Computed values

ordered In0.75Al0.25Sb (space group P-4m2)
functional: r2SCAN+D4+SOC
formation energy: -0.22 eV/atom

RbLiS (space group F-43m)
functional: GGA-PBEsol
formation energy: -0.88 eV/atom

BaAu2Ga2 (space group I4/mmm)
functional: HSE
formation energy: -0.56 eV/atom

Ga4AlBN6 (space group R3)
functional: DFT-LDA
formation energy: -0.97 eV/atom

TaNb2N3 (space group Amm2)
functional: vdW-DF2
formation energy: -1.10 eV/atom

HfSnS4 (space group I-4)
functional: GGA-PBEsol
formation energy: -0.75 eV/atom

CsAcSeTe (space group R3m)
functional: r2SCAN+D3(BJ)-ATM+SOC
formation energy: -1.94 eV/atom

Fe2AlB2 MAB phase
functional: GGA-PBEsol
formation energy: -0.46 eV/atom

LaAgOSe (space group P4/nmm)
functional: rMS-RPBEl
remark: doubtful: it includes the strain energy of another functional's geometry
formation energy: -1.95 eV/atom

PoGa2S4 (space group I4/m)
functional: r2SCAN+D3(BJ)
remark: doubtful: it includes the strain energy of another functional's geometry
formation energy: -0.68 eV/atom

AlGe (space group Cm)
functional: HSE
formation energy: 0.09 eV/atom

Mo3C2 (space group R-3c)
functional: BLYP
formation energy: -0.12 eV/atom
measured: Mo3C2 (phase not stated): formation enthalpy -64 kJ/mol